| Formula | System | Theory | Remark | Result |
|---|---|---|---|---|
| Langmuir–Hinshelwood reaction of Mo(acac)2 with atomic oxygen to give Mo(CH3C(O)CHC(CH2)O)(acac)* and OH* on the Mo(321) facet | acac: acetylacetonate | harmonic transition-state theory on optB88-vdW//rev-vdW-DF2 | the same calculation in rev-vdW-DF2 missed its lab check on barriers | log₁₀(k1/s⁻¹), forward step, per site with θ = 1 for each adsorbed reactant, T = 200 °C 3.1; log₁₀(k1/s⁻¹), forward step, per site with θ = 1 for each adsorbed reactant, T = 300 °C 4.8; log₁₀(k1/s⁻¹), forward step, per site with θ = 1 for each adsorbed reactant, T = 400 °C 6.0; lg(k_rev/s⁻¹) at 300 °C, site-normalised, unit coverages 4.5 |
| the reaction C2H5* → CH3CH* + H* on Al/Co-terminated CoAl(110) | - | harmonic transition-state theory on RPBE//rev-vdW-DF2 | - | log10(kf/s⁻¹) at 200 °C 10.7; log10(kf/s⁻¹) at 300 °C 11.1; log10(kf/s⁻¹) at 400 °C 11.4; lg(k_rev/s⁻¹) at 300 °C, site-normalised, unit coverages 5.9 |
| reaction H2* → 2 H* on Al/Sc-terminated Al3Sc(111) precovered with 10.3 H per nm² | 1.16 nm² cell | harmonic transition-state theory on r2SCAN+rVV10//rev-vdW-DF2 | the same calculation in rev-vdW-DF2 missed its lab check on clean surfaces' barriers | log10(kf/s⁻¹) at 200 °C 5.5; log10(kf/s⁻¹) at 300 °C 6.7; log10(kf/s⁻¹) at 400 °C 7.5; lg(k_rev/s⁻¹) at 300 °C, site-normalised, unit coverages 6.0; log10 of the reactive uptake coefficient at 300 °C, excluding site blocking by the layer -7.2 |
| *CH3C(C)CC(CH3)CHO → *CH3C(C)CC(CH3)CO + *H over Ru(10-11) | - | harmonic transition-state theory on rev-vdW-DF2 | this method missed its lab check on barriers | log10(kf/s⁻¹) at 200 °C 12.5; log10(kf/s⁻¹) at 300 °C 12.7; log10(kf/s⁻¹) at 400 °C 12.8; lg(k_rev/s⁻¹) at 300 °C, site-normalised, unit coverages 7.3 |
| the reaction CH3CH(CH3)NH2* → CH3C(CH3)NH2* + H* on Rh(111) | - | harmonic transition-state theory on r2SCAN+rVV10//rev-vdW-DF2 | the same calculation in rev-vdW-DF2 missed its lab check on barriers; the slab's lower magnetic state isn't used | log10(kf/s⁻¹) at 200 °C 6.0; log10(kf/s⁻¹) at 300 °C 7.2; log10(kf/s⁻¹) at 400 °C 8.0; lg(k_rev/s⁻¹) at 300 °C, site-normalised, unit coverages 4.7; log10 of the reaction probability per incident gas molecule at 300 °C 0.0 |
| Hf–NH bond cleavage in adsorbed Hf(NH), giving Hf* + NH*, on Hf/N-terminated HfN(100) | - | harmonic transition-state theory on rev-vdW-DF2 | this method missed its lab check on barriers; the program warned about an electronic state | log10(kf/s⁻¹) at 200 °C -12.9; log10(kf/s⁻¹) at 300 °C -8.5; log10(kf/s⁻¹) at 400 °C -5.4; lg(k_rev/s⁻¹) at 300 °C, site-normalised, unit coverages 10.5 |
| reaction Ru(chd)(CO)* → Ru(chd)* + CO* on Al-terminated RuAl(100) | chd: 1,3-cyclohexadiene | harmonic transition-state theory on optB88-vdW//rev-vdW-DF2 | the same calculation in rev-vdW-DF2 missed its lab check on barriers; the saddle has no imaginary mode on a rigid slab | log10(kf/s⁻¹) at 200 °C -4.1; log10(kf/s⁻¹) at 300 °C -1.2; log10(kf/s⁻¹) at 400 °C 0.8; lg(k_rev/s⁻¹) at 300 °C, site-normalised, unit coverages 6.9 |
| AlCl3F* → AlCl2F* + Cl* step on the Al-terminated γ-TiAl(110) slab | - | harmonic transition-state theory on rev-vdW-DF2 | this method missed its lab check on barriers | log10(kf/s⁻¹) at 200 °C 12.3; log10(kf/s⁻¹) at 300 °C 12.3; log10(kf/s⁻¹) at 400 °C 12.3; lg(k_rev/s⁻¹) at 300 °C, site-normalised, unit coverages 10.0 |